## tetragonal HfO2(100) (distorted by relaxation) on TiN(100)
r²SCAN+rVV10 results
remark: an idealized interface; this method failed its lab check
inverse interface capacitance with frozen ions: 1.5 m²/F
added equivalent oxide thickness with frozen ions: 0.5 Å

## LaOCl(001) on MoN(10-10)
r²SCAN+rVV10 results
remark: an idealized interface; this method failed its lab check
inverse interface capacitance with frozen ions: 0.2 m²/F
added equivalent oxide thickness with frozen ions: 0.1 Å

## monoclinic HfZrO4(10-2) on Pt(111)
r²SCAN+rVV10 results
remark: an idealized interface; this method failed its lab check
inverse interface capacitance with frozen ions: 1.0 m²/F
added equivalent oxide thickness with frozen ions: 0.3 Å

## AlGaN2(010) on Ta(100)
r²SCAN+rVV10 results
remark: an idealized interface; this method failed its lab check
inverse interface capacitance with frozen ions: -1.7 m²/F
added equivalent oxide thickness with frozen ions: -0.6 Å

## AlGaN2(010) on ZrN(100)
r²SCAN+rVV10 results
remark: an idealized interface; this method failed its lab check
inverse interface capacitance with frozen ions: -1.1 m²/F
added equivalent oxide thickness with frozen ions: -0.4 Å

## hexagonal BN(0001) on Pt(111)
r²SCAN+rVV10 results
remark: an idealized interface; this method failed its lab check
inverse interface capacitance with frozen ions: -0.2 m²/F
added equivalent oxide thickness with frozen ions: -0.1 Å

## Ia-3 La2O3(110) on Fm-3m Au(110)
r²SCAN+rVV10 results
remark: an idealized interface; this method failed its lab check
inverse interface capacitance with frozen ions: 0.2 m²/F
added equivalent oxide thickness with frozen ions: 0.1 Å

## Nb2O5(100) on Ru(0001)
r²SCAN+rVV10 results
remark: carriers leaked into the film; an idealized interface; this method failed its lab check
inverse interface capacitance with frozen ions: -3.3 m²/F
added equivalent oxide thickness with frozen ions: -1.1 Å

## cubic HfO2(111) (distorted by relaxation) on Ru(0001)
r²SCAN+rVV10 results
remark: an idealized interface; this method failed its lab check
inverse interface capacitance with frozen ions: -1.2 m²/F
added equivalent oxide thickness with frozen ions: -0.4 Å

## BaF2(111) on 1L-GaSe
r²SCAN+rVV10 results
remark: an idealized interface; this method failed its lab check
inverse interface capacitance with frozen ions: 8.8 m²/F
added equivalent oxide thickness with frozen ions: 3.0 Å

## monoclinic HfZrO4(102) on Ag(111)
r²SCAN+rVV10 results
remark: an idealized interface; this method failed its lab check
inverse interface capacitance with frozen ions: 2.3 m²/F
added equivalent oxide thickness with frozen ions: 0.8 Å

## Pca21 HfO2(110) on Fm-3m Au(110)
r²SCAN+rVV10 results
remark: an idealized interface; this method failed its lab check
inverse interface capacitance with frozen ions: 1.6 m²/F
added equivalent oxide thickness with frozen ions: 0.5 Å